First-principles data

tetragonal Sr$_4$CaBi$_2$O$_2$ in P4/mmm, tetragonal by HSE (remark: doubtful: it includes the strain energy of another functional's geometry) → energy of mixing from Sr5Bi2O2 and Ca5Bi2O2 in the P4/mmm structure -13.76 meV/atom